At the r2SCAN level, hexagonal Li2Ni3NbO8 [P6_3mc] shows a maximum local spin moment of 0.960 μB.

According to r2SCAN, monoclinic BaFe2P2Br2 [C2/m] has a maximum local spin moment of 2.093 μB.

According to r2SCAN, monoclinic Co3InFeO6 [Cm] has a maximum local spin moment of 3.930 μB.

At the HSE06 level, KLaRu2O6 [I-42m] shows a maximum local spin moment of 1.401 μB.

At the mBJ level, rhombohedral MnZrO3 [R-3] shows a maximum local spin moment of 4.513 μB.

At the r2SCAN level, SrV2Nb2O9 [Aea2] shows a maximum local spin moment of 1.790 μB.

According to SCAN, calcite-type vanadium borate ((0001) plane strained biaxially by -1%) has a maximum local spin moment of 1.897 μB.

According to PBE+U, orthorhombic Rb4NaFeO4 [Pmmn] has a maximum local spin moment of 4.170 μB.